DFT results

NaMo₂SbO₈ (space group C2, No. 5) was studied in r²SCAN, where its D_calc equals 4.68 g/cm^3, its ΔE vs. competing phases equals 11 meV per atom and its atomisation energy per atom equals 5.13 eV per atom.
Within r²SCAN, Ir₃Pd₃Pt₄H₂ (space group R3̄m, No. 166) is found to have an α_sol (flat surface) of 21 %, a localised surface plasmon Q factor (−ε1/ε2) for 633 nm light of 0.93, a reflectance (633 nm) of 76 %, a visible light transmission (VLT) at 10 nm film thickness of 18 %, a reflectance difference between polarizations at 633 nm of 1 points and an avg. imaginary dielectric constant from band-to-band transitions (800–2500 nm) of 76.4.
Within r²SCAN+D4, CuAuH2Se2 (space group P2/c) is found to have an ε(0) of 8.
La₄Si₃ (space group C2/c, No. 15) was studied in r²SCAN, where its V/N equals 29 A^3/atom.